Calculated properties

formula & symmetry & theory & result \\
\hline
SnZnSr & P6$_{3}$/mmc & r²SCAN & T$_{vis}$ (daylight, 10 nm thick film) 24 %; plasmonic figure of merit −ε′/ε″ at 800 nm 0.00; optical reflectance for 800 nm light 52 %; reflectance contrast between polarisations at 800 nm 5 points \\
GeSb4S4 & P-3m1 & r2SCAN+D4 & T$_{vis}$ (daylight, 10 nm thick film) 17 %; width of the spectral range with hyperbolic behavior 0.00 eV; chroma in the L*a*b* color space 4; CIE 1976 lightness (L*) 77; a* 2; b* -4 \\
Hf2CoCuGe2 & P3m1 & r²SCAN & T$_{vis}$ (daylight, 10 nm thick film) 19 %; plasmonic figure of merit −ε′/ε″ at 633 nm 0.00; optical reflectance for 633 nm light 51 %; reflectance contrast between polarisations at 633 nm 7 points; ⟨ε$_{2}$^inter⟩ (λ = 800–2500 nm) 17.7; average C$_{abs}$/V of a small sphere in water (λ = 700–1350 nm) 3.08 μm² per μm³ \\
SnHgCu$_{2}$Te$_{4}$ & I-42m & r2SCAN+rVV10 & T$_{vis}$ (daylight, 10 nm thick film) 44 %; plasmonic figure of merit −ε′/ε″ at 1064 nm 0.00; optical reflectance for 1064 nm light 43 %; reflectance contrast between polarisations at 1064 nm 4 points \\
SrCuBi & P63/mmc & r2SCAN+rVV10 & T$_{vis}$ (daylight, 10 nm thick film) 15 %; plasmonic figure of merit −ε′/ε″ at 633 nm 0.00; optical reflectance for 633 nm light 55 %; reflectance contrast between polarisations at 633 nm 0 points; a* − b* -9.9 \\
E-phase NiTiSi & - & r²SCAN & T$_{vis}$ (daylight, 10 nm thick film) 21 %; plasmonic figure of merit −ε′/ε″ at 633 nm 0.00; optical reflectance for 633 nm light 55 %; reflectance contrast between polarisations at 633 nm 14 points; ⟨ε$_{2}$^inter⟩ (λ = 800–2500 nm) 40.6; average C$_{abs}$/V of a small sphere in water (λ = 700–1350 nm) 4.1 μm² per μm³ \\
HfTe5 & Cmcm & r²SCAN & T$_{vis}$ (daylight, 10 nm thick film) 43 %; plasmonic figure of merit −ε′/ε″ at 633 nm 0.00; optical reflectance for 633 nm light 47 %; reflectance contrast between polarisations at 633 nm 32 points; ⟨ε$_{2}$^inter⟩ (λ = 800–2500 nm) 33.5; average C$_{abs}$/V of a small sphere in water (λ = 700–1350 nm) 3.7 μm² per μm³ \\
MgTa2N3 & P63/mcm & r²SCAN & T$_{vis}$ (daylight, 10 nm thick film) 27 %; plasmonic figure of merit −ε′/ε″ at 633 nm 0.00; optical reflectance for 633 nm light 46 %; reflectance contrast between polarisations at 633 nm 5 points \\
Hg3Te2S & Imm2 & r2SCAN+rVV10 & T$_{vis}$ (daylight, 10 nm thick film) 38 %; plasmonic figure of merit −ε′/ε″ at 633 nm 0.00; optical reflectance for 633 nm light 38 %; reflectance contrast between polarisations at 633 nm 3 points; a* − b* -8.4 \\
Cr5S8 & C2/m & r²SCAN & T$_{vis}$ (daylight, 10 nm thick film) 41 %; plasmonic figure of merit −ε′/ε″ at 633 nm 0.00; optical reflectance for 633 nm light 36 %; reflectance contrast between polarisations at 633 nm 6 points; a* − b* -0.6 \\
B20 CoSi & P2$_{1}$3 & r²SCAN & T$_{vis}$ (daylight, 10 nm thick film) 28 %; plasmonic figure of merit −ε′/ε″ at 250 nm 0.00; optical reflectance for 250 nm light 39 %; reflectance contrast between polarisations at 250 nm 0 points \\
MnZrSi & Pnma & r²SCAN & T$_{vis}$ (daylight, 10 nm thick film) 22 %; plasmonic figure of merit −ε′/ε″ at 633 nm 0.00; optical reflectance for 633 nm light 51 %; reflectance contrast between polarisations at 633 nm 10 points; ⟨ε$_{2}$^inter⟩ (λ = 800–2500 nm) 35.3; average C$_{abs}$/V of a small sphere in water (λ = 700–1350 nm) 4.5 μm² per μm³ \\
Hg2SnSiAs4 & I-4 & r²SCAN & T$_{vis}$ (daylight, 10 nm thick film) 32 %; plasmonic figure of merit −ε′/ε″ at 633 nm 0.00; optical reflectance for 633 nm light 44 %; reflectance contrast between polarisations at 633 nm 5 points; a* − b* 5.3 \\
BiSn$_{2}$Ga & R3m & r2SCAN+rVV10 & T$_{vis}$ (daylight, 10 nm thick film) 32 %; plasmonic figure of merit −ε′/ε″ at 633 nm 0.00; optical reflectance for 633 nm light 41 %; reflectance contrast between polarisations at 633 nm 1 points \\
ZrCu$_{2}$Te$_{3}$ & C2/m & r2SCAN+rVV10 & T$_{vis}$ (daylight, 10 nm thick film) 33 %; plasmonic figure of merit −ε′/ε″ at 633 nm 0.00; optical reflectance for 633 nm light 40 %; reflectance contrast between polarisations at 633 nm 3 points \\
Bi$_{3}$SrO$_{6}$ & R-3 & r2SCAN+rVV10 & T$_{vis}$ (daylight, 10 nm thick film) 79 %; plasmonic figure of merit −ε′/ε″ at 633 nm 0.00; optical reflectance for 633 nm light 18 %; reflectance contrast between polarisations at 633 nm 2 points \\
ZrTe$_{5}$ & Cmcm & r²SCAN & T$_{vis}$ (daylight, 10 nm thick film) 41 %; plasmonic figure of merit −ε′/ε″ at 633 nm 0.00; optical reflectance for 633 nm light 46 %; reflectance contrast between polarisations at 633 nm 25 points \\
SnGaZnSb$_{3}$ & Imm2 & r²SCAN & T$_{vis}$ (daylight, 10 nm thick film) 32 %; plasmonic figure of merit −ε′/ε″ at 633 nm 0.00; optical reflectance for 633 nm light 41 %; reflectance contrast between polarisations at 633 nm 4 points; ⟨ε$_{2}$^inter⟩ (λ = 800–2500 nm) 7.0; average C$_{abs}$/V of a small sphere in water (λ = 700–1350 nm) 2.62 μm² per μm³ \\
AuCaP & P6$_{3}$/mmc & r²SCAN & T$_{vis}$ (daylight, 10 nm thick film) 24 %; plasmonic figure of merit −ε′/ε″ at 633 nm 0.00; optical reflectance for 633 nm light 48 %; reflectance contrast between polarisations at 633 nm 7 points; ⟨ε$_{2}$^inter⟩ (λ = 800–2500 nm) 8.4; average C$_{abs}$/V of a small sphere in water (λ = 700–1350 nm) 2.54 μm² per μm³ \\
FeScGe & P-62m & r²SCAN & T$_{vis}$ (daylight, 10 nm thick film) 26 %; plasmonic figure of merit −ε′/ε″ at 633 nm 0.00; optical reflectance for 633 nm light 47 %; reflectance contrast between polarisations at 633 nm 2 points; ⟨ε$_{2}$^inter⟩ (λ = 800–2500 nm) 38.1; average C$_{abs}$/V of a small sphere in water (λ = 700–1350 nm) 5.5 μm² per μm³ \\
Sb4Te2S & R-3m & r2SCAN+rVV10 & T$_{vis}$ (daylight, 10 nm thick film) 9 %; plasmonic figure of merit −ε′/ε″ at 633 nm 0.00; optical reflectance for 633 nm light 59 %; reflectance contrast between polarisations at 633 nm 5 points; ⟨ε$_{2}$^inter⟩ (λ = 800–2500 nm) 20.0; average C$_{abs}$/V of a small sphere in water (λ = 700–1350 nm) 2.0 μm² per μm³ \\
BiIn$_{2}$Sb & I-42d & r2SCAN+rVV10 & T$_{vis}$ (daylight, 10 nm thick film) 36 %; plasmonic figure of merit −ε′/ε″ at 633 nm 0.00; optical reflectance for 633 nm light 43 %; reflectance contrast between polarisations at 633 nm 1 points; a* − b* 2.0 \\
In$_{2}$CaSb$_{2}$ & P6$_{3}$/mmc & r2SCAN+rVV10 & T$_{vis}$ (daylight, 10 nm thick film) 24 %; plasmonic figure of merit −ε′/ε″ at 633 nm 0.00; optical reflectance for 633 nm light 45 %; reflectance contrast between polarisations at 633 nm 5 points \\
YMgGa & P-62m & r²SCAN & T$_{vis}$ (daylight, 10 nm thick film) 18 %; plasmonic figure of merit −ε′/ε″ at 633 nm 0.09; optical reflectance for 633 nm light 60 %; reflectance contrast between polarisations at 633 nm 2 points; ⟨ε$_{2}$^inter⟩ (λ = 800–2500 nm) 36.2; average C$_{abs}$/V of a small sphere in water (λ = 700–1350 nm) 3.5 μm² per μm³ \\